DFT results

When Sr2LaTaO6 (C2/m) is calculated with r²SCAN, the electron band mass is 0.80 mₑ.

Experiment gives CdSe (P63mc) a Poisson's ratio of 0.37, a longitudinal speed of sound of 3.57 km/s (single crystal, low temperature, resonant Brillouin scattering) and a Debye temperature of 181 K. Experiment gives CdSe (hexagonal, class 6mm, P63mc) a transverse speed of sound of 1540 m/s (piezoelectrically stiffened shear mode v4D). We ran GGA-PBEsol on CdSe (Fm-3m) and found that its elastic stiffness c44 is 25.24 GPa, its Poisson's ratio (Hill) is 0.315, its polycrystalline longitudinal elastic wave velocity vl is 3.970 km/s, its shear sound speed (polycrystalline) is 2.063 km/s and its θD from the mean sound velocity is 244.0 K.

When tetragonal ScLiO₂ (I4̄2d) is calculated with BLYP, the directional harmonic mean hole mass ⟨1/mh*⟩⁻¹ is 3.102 mₑ.

When cubic CuCdLaCa (F4̄3m) is calculated with LDA, the N(E) within ~0.2 eV of EF is 0.738 states/eV per atom, the average vF is 3.858 10⁵ m/s, the Voigt–Reuss–Hill shear modulus is 21.70 GPa, the Hill Young's modulus EH is 57.55 GPa, the elastic stiffness c11 is 77.94 GPa and the elastic stiffness c12 is 43.70 GPa.

We ran GGA-PBEsol on cubic NiHg (Pm3̄m) (on the lattice of AuNi) (remark: without LO-TO splitting) and found that its highest optical phonon frequency at Γ is 223 cm^-1.

When orthorhombic Sn₂CdZnLa₃ (Imm2) is calculated with TM, the N(E) within ~0.4 eV of EF is 0.894 states/eV per atom.

We ran r²SCAN+D4+SOC on triclinic SbClBr₂ (P1) and found that its computed bandgap is 3.15 eV.

We ran OFR2 on trigonal Ge₄SnC₃ (P3m1) and found that its N(E) within ~0.2 eV of EF is 0.197 states/eV per atom.